Calculated properties

Au2Mg2Ca (P4/mmm), neutral Au_{Ca}, 30 atoms per supercell, pure elements as reference; r²SCAN+SOC (remark: doubtful: it includes the strain energy of another functional's geometry); defect formation enthalpy ΔHf: 2.79 eV
Co3NiSi2 (Pmn21), neutral Si vacancy (next to 8 Co and 2 Ni), 24-atom cell, from the pure elements; r²SCAN; defect formation enthalpy ΔHf: 2.94 eV
Sc4AgZnGa2 (R-3m), neutral Sc-on-Ga antisite, 32-atom cell, from the pure elements; MACE-MPA-0 (machine-learned potential); defect formation enthalpy ΔHf: 2.15 eV
NbMo2TiSe8 (Pmm2), neutral Ti_{Mo} (site 2 of 2), 24 atoms per supercell, pure elements as reference; PET-OMAD-S (machine-learned potential) (remark: doubtful: it includes the strain energy of another functional's geometry); defect formation enthalpy ΔHf: -0.55 eV
Cr2NbHf2C5 (R3m), neutral Nb_{Hf} (site 1 of 2), 40 atoms per supercell, pure elements as reference; SevenNet-l3i5 (machine-learned potential); defect formation enthalpy ΔHf: 0.65 eV
Al2CuCr (P4/mmm), neutral V_{Cr}, 32 atoms per supercell, pure elements as reference; r²SCAN; defect formation enthalpy ΔHf: 0.21 eV
Nb2Ta4HfC7 (P-1), neutral V_{Nb}, 28 atoms per supercell, pure elements as reference; optB88-vdW (remark: doubtful: it includes the strain energy of another functional's geometry); defect formation enthalpy ΔHf: 4.31 eV
BiIr2Ca5 (Fmmm), neutral Ir_{Ca} (14-fold site), 32 atoms per supercell, pure elements as reference; r²SCAN; defect formation enthalpy ΔHf: 1.21 eV
Ba3Rh2BiO9 (P-3m1), neutral Rh vacancy, 30-atom cell, from the pure elements; TM (remark: doubtful: it includes the strain energy of another functional's geometry); defect formation enthalpy ΔHf: 3.64 eV
ordered In0.375Ga0.625As (P1), neutral V_{As} (site 7 of 8), 32 atoms per supercell, pure elements as reference; HSE (remark: doubtful: it includes the strain energy of another functional's geometry); defect formation enthalpy ΔHf: 3.75 eV
Cu2LaMg6 (P4/mmm), neutral V_{Mg} (site 3 of 3), 72 atoms per supercell, pure elements as reference; r²SCAN (remark: doubtful); defect formation enthalpy ΔHf: 1.15 eV
AlZr2C (R-3m), neutral Zr_{Al}, 28 atoms per supercell, pure elements as reference; PET-OMAD-S (machine-learned potential); defect formation enthalpy ΔHf: 1.00 eV
TaHf2Se6, neutral V_{Hf} in a sheet, 27 atoms per supercell, pure elements as reference; LDA (remark: doubtful: it includes the strain energy of another functional's geometry); defect formation enthalpy ΔHf: 5.37 eV
Ni6PdCo5 (Cmmm), neutral V_{Co} (site 2 of 3), 36 atoms per supercell, pure elements as reference; BEEF-vdW (remark: doubtful: it includes the strain energy of another functional's geometry); defect formation enthalpy ΔHf: 1.36 eV
Al8CuPt2Ir (C222), neutral Cu_{Pt} (next to 8 Al and 2 Ir), 36 atoms per supercell, pure elements as reference; SevenNet-0 (machine-learned potential); defect formation enthalpy ΔHf: 1.87 eV
PdZrSi (Pnma), neutral V_{Zr}, 24 atoms per supercell, pure elements as reference; GGA-PBEsol; defect formation enthalpy ΔHf: 4.43 eV